Computed values

Crystal & Symmetry & Functional & Remark & Formation energy from the elements [eV per atom] & experiment \\
\hline
CuZnO₂ & Cm, no. 8 & BLYP & doubtful: it includes the strain energy of another functional's geometry & -1.16 & - \\
BiSbSe2Te & R3m & PET-OMat-S+D3(BJ) (machine-learned potential) & - & -0.25 & - \\
WZ gallium arsenide & - & DFT-r2SCAN & - & -0.45 & GaAs (zincblende, F-43m): formation enthalpy -74.1 kJ/mol (298.15 K) \\
Sn₂HfRuO₆ & P4/mmm, no. 123 & DFT-PBEsol & - & -1.68 & - \\
Ba2CuTeO6 & I4/mmm & SevenNet-0 (machine-learned potential) & - & -1.81 & - \\
Ba₂ZrPbO₆ & P4/mmm, no. 123 & DFT (LDA) & - & -2.87 & - \\
Hf₃Se₅Te & P3m1, no. 156 & r²SCAN+rVV10 & doubtful: it includes the strain energy of another functional's geometry & -1.45 & - \\
SiSn & P6₃mc, no. 186 & DFT (LDA) & - & 0.15 & - \\